DFT results

reaction Ru(CH2CHCHCH2)(PhEt)* + O* → Ru(cyclo[C(CHCH3)CHCHCHCHCH])(CH2CHCHCH2)* + OH* on Ru(0001), PhEt: ethylbenzene; harmonic transition-state theory on RPBE//rev-vdW-DF2 (remark: a bond is so stretched that an adsorbate may be little more than its pieces; the barrier may be too low, as DFT didn't follow the whole path; the barrier may be far too high, as the path may not begin at the reactant's lowest pose); log10 of the forward reaction rate per site in s⁻¹ at unit coverages and 200 °C: -5.4; log10 of the forward reaction rate per site in s⁻¹ at unit coverages and 300 °C: -2.3; log10 of the forward reaction rate per site in s⁻¹ at unit coverages and 400 °C: -0.1
loss of one F atom from adsorbed RhF6 to the Rh(111) surface, leaving RhF5* and F*, at a CO precoverage of 7.9 per nm², slab area 1.01 × 10⁻¹⁴ cm² per cell; harmonic transition-state theory on RPBE//rev-vdW-DF2 (remark: may be too fast, as any rise to the separated fragments isn't counted); lg(k_fwd/s⁻¹) at 200 °C: 5.0; lg(k_fwd/s⁻¹) at 300 °C: 6.4; lg(k_fwd/s⁻¹) at 400 °C: 7.4
Ir(cyclo[C(CHCH3)CHCHCHCH])(cod)* → Ir(cod)* + cyclo[C(CHCH3)CHCHCHCH]* on Ir(111), cod: 1,5-cyclooctadiene; harmonic transition-state theory on optB88-vdW//rev-vdW-DF2 (remark: the same calculation in rev-vdW-DF2 missed its lab check on barriers; an adsorbate's ring lies on the surface, and has nearly left its metal); lg(k_fwd/s⁻¹) at 200 °C: 10.2; lg(k_fwd/s⁻¹) at 300 °C: 10.8; lg(k_fwd/s⁻¹) at 400 °C: 11.2
the reaction Mo(CH2CHCHCH2)(CH2CHCCH2)* → Mo(CH2CHCHCH2)* + CH2CHCCH2* on Mo(110); harmonic transition-state theory on optB88-vdW//rev-vdW-DF2 (remark: the same calculation in rev-vdW-DF2 missed its lab check on barriers); lg(k_fwd/s⁻¹) at 200 °C: 6.8; lg(k_fwd/s⁻¹) at 300 °C: 8.0; lg(k_fwd/s⁻¹) at 400 °C: 8.9; log10 of the reverse rate coefficient in s⁻¹ per surface site at 300 °C, for unit coverages of the reacting species: 4.8